With PBE0-D3(BJ)//ωB97X-D3(BJ), we obtain for the gas-phase dissociative electron attachment e⁻ + CHF2OCH3 → CHF2O⁻ + CH3 (parent molecule: difluoromethyl methyl ether) (remark: not checked against measurements) a thermochemical threshold energy at 0 K of 0.19 eV. Calculations on Br⁻ formation from gaseous POBr₂ by electron-induced ion-pair dissociation, leaving POBr⁺ with ωB97M-V//ωB97X-D3(BJ) (remark: not checked against measurements) yield a thermochemical threshold energy at 0 K of 8.39 eV.